Crystal; Symmetry; Functional; Remark; ΔH_f [eV per atom]
IrIn6Se2S; P1; SevenNet-l3i5 (machine-learned potential); -; -0.34
HfSnS4; C2/c; r2SCAN+rVV10; doubtful: it includes the strain energy of another functional's geometry; -1.18
NbCrP; P-62m; MACE-MPA-0 (machine-learned potential); -; -0.75
RbKC2; Pnma; rev-vdW-DF2; doubtful: it includes the strain energy of another functional's geometry; 0.18
HfTaNb; P3m1; r2SCAN meta-GGA; -; 0.06
Al2GaTe3; C2/m; DFT-LDA; -; -0.28
InAlN2; Pna21; optB88-vdW; doubtful: it includes the strain energy of another functional's geometry; -0.86
CuPtSb; F-43m; DFT (PBEsol); -; -0.19
CoPt2Ni2Si4; P3m1; vdW-DF2; doubtful: it includes the strain energy of another functional's geometry; -0.05
Pb2CdSTe2; P-3m1; vdW-DF-cx; doubtful: it includes the strain energy of another functional's geometry; -0.46
Hg8N4ICl3; P-3m1; HSE06 hybrid DFT; -; 0.14
Sc6In2N; Fm-3m; r2SCAN meta-GGA; -; -0.85
Y10CdAg; I4/mmm; WC; doubtful: it includes the strain energy of another functional's geometry; -0.08
PbSn5SeS5; P1; PET-MAD-S 1.6 (machine-learned potential); -; -0.48
Cs3RbNa2As2; P3m1; DFT-LDA; doubtful: it includes the strain energy of another functional's geometry; -0.37
GeSeTe; C2/m; PBEsol+D3(BJ); doubtful: it includes the strain energy of another functional's geometry; -0.03